First-principles data

Formula	Symmetry	Case	Functional	Remark	Result	measured
gallium telluride (GaTe)	No. 166	-1.5% uniaxial strain parallel to [11-20]	r²SCAN+D3(BJ)	-	calculated energy gap 0.45 eV	unstrained GaTe (layered, C2/m): band gap 1.8 eV (0 K)
O1 V1 Zr3	No. 221	-	PBEsol	-	lowest zone-center optical phonon frequency (negative if imaginary) 151.3 cm⁻¹	-
Br1 Cl1 Sr1	No. 129	m/n superlattice, m = 1, n = 1	PBEsol	-	calculated energy gap 4.21 eV	-
Br1 K2 N3	No. 127	-	HSE06	-	average volume per atom 22.2 Å³ per atom	-
aluminum (Al)	-	-	PBEsol	-	electron-phonon resistivity at 300 K 2.4 micro-ohm cm	resistivity 2.82 μΩ cm (bulk)
Se2 Te2 V1 W1	No. 156	at the lattice parameters of TaWSe₂Te₂	MS-PBEl	-	average DOS within approximately ±0.2 eV of the Fermi level 0.124 states/eV per atom; spin polarisation of the electronic states near the Fermi level 53.22 %; maximum local spin moment 1.141 Bohr magnetons	-
Nb3 Ni2	No. 139	-	PBEsol	-	average DOS within approximately ±0.2 eV of the Fermi level 0.949 states/eV per atom; G_VRH 53.11 GPa; VRH-averaged elastic modulus E 146.2 GPa; elastic stiffness coefficient c11 242.9 GPa; elastic stiffness coefficient c12 203.0 GPa; elastic stiffness coefficient c13 148.9 GPa	-
Cu1 Zn2 Zr1	No. 216	at the lattice parameters of ZrAuZn₂	LDA	-	average DOS within approximately ±0.2 eV of the Fermi level 0.377 states/eV per atom; mean magnitude of the group velocity on the Fermi surface 6.226 10⁵ m/s	-
ordered PtSe₀.₅S₀.₅	No. 69	-2.25% strain along the [100] axis, no transverse cell relaxation	OFR2	-	E_strained − E_unstrained 6.169 meV/atom; uniaxial tensile stress (negative in compression) -4.304 GPa	-
In3Al2P2As3	R3m	-	r²SCAN	without LO-TO splitting	highest phonon wavenumber at q = 0 (without LO–TO splitting) 434 cm⁻¹	-
La1 Nb2 Ru3	No. 123	(100) plane strained biaxially by +0.8%	r²SCAN+SOC	-	average volume per atom 18.2 Å³ per atom	-
Cl6 K1 Mg1 P1	No. 149	-	HSE06	-	calculated energy gap 4.08 eV	-
Al1 In1 N3 Sc1	No. 156	(0001) plane strained biaxially by +2%	r²SCAN+rVV10	-	average volume per atom 11.1 Å³ per atom	-
ordered Mg₀.₂₅Cd₀.₇₅Se	No. 156	-	PET-OMat-S (machine-learned potential)	-	average volume per atom 29.2 Å³ per atom	-
Cd1 Ge1 Mn2	No. 107	-	PET-OMat-S (machine-learned potential)	without LO-TO splitting	highest phonon wavenumber at q = 0 (without LO–TO splitting) 241 cm⁻¹	-
c-Zr3N4	I-43d	-1% biaxial strain in the (001) plane	r²SCAN	-	calculated energy gap 0.95 eV	unstrained Zr3N4 (cubic (c-Zr3N4), I-43d): band gap 1.6 eV
Pb1 Se2 Sr1	No. 123	-	r²SCAN	-	orientationally averaged effective hole mass (harmonic average) 0.165 m0	-
Ge11 Si3	No. 160	-	PBEsol	-	elastic stiffness coefficient c13 30.46 GPa; elastic stiffness coefficient c33 159.3 GPa; elastic stiffness coefficient c44 47.23 GPa; Poisson's ratio (Voigt–Reuss–Hill average) 0.211; empirically estimated Vickers hardness 7.939 GPa; longitudinal sound velocity vl (polycrystalline) 5.507 km/s	-
Pb4CdSTe4	R-3m	at 4 GPa	r²SCAN	without LO-TO splitting	highest phonon wavenumber at q = 0 (without LO–TO splitting) 206 cm⁻¹	-
bismuth phosphate (BiPO₄)	No. 63	under an applied pressure of 8 GPa	r²SCAN	-	lowest zone-center optical phonon frequency (negative if imaginary) -30.42 cm⁻¹; average high-frequency dielectric constant 4.039; long-wavelength refractive index n∞ averaged over polarisation directions 2.010	-
Ge1 Pd1 S4	No. 12	-	r²SCAN+D3(BJ)	-	mean Ge-site bond distance (CN = 6) 2.399 Å	-
Ca2 P2 Pd1 Zn1	No. 187	-	PBEsol	-	average volume per atom 19.5 Å³ per atom	-
YScCu2O4	P-3m1	-	PBEsol	-	bulk modulus 136 GPa	-
Sc2As	P4/nmm	-	PBEsol	-	electron-phonon resistivity at 300 K 37.0 micro-ohm cm	-
N1 Ta1 Ti1	No. 129	-	WC	-	calculated energy gap 0.00 eV	-
Br3 Cl2 In2 Tl3	No. 8	biaxially strained by +2.4% in the (001) plane, cell otherwise fixed	HSE06	-	calculated smallest valence-to-conduction band gap at the same k-point 2.721 eV; E_strained − E_unstrained 4.815 meV/atom; half-trace of the in-plane stress tensor (compression negative) 0.820 GPa	-
Al1 As1 B2 P2	No. 119	(001) plane strained biaxially by +2%	PBEsol	-	E_strained − E_unstrained 8.543 meV/atom; half-trace of the in-plane stress tensor (compression negative) 4.471 GPa	-
Ag3 Ge1 S4	No. 121	-	HSE06	-	enthalpy of formation -0.19 eV/atom	-
LiYPdGe	F-43m	-	LDA	-	orientationally averaged effective hole mass (harmonic average) 0.259 m0	-
Cu1 La1 Zn2	No. 160	-	HSE12s	-	average DOS within approximately ±0.2 eV of the Fermi level 0.671 states/eV per atom; mean magnitude of the group velocity on the Fermi surface 4.490 10⁵ m/s	-
B2 N1 P1	No. 122	(001) plane strained biaxially by -3.6%	SOGGA11	-	average volume per atom 8.0 Å³ per atom	-
Cu1 Hf1 Sc1	No. 123	-	PBEsol	-	bulk modulus 99 GPa	-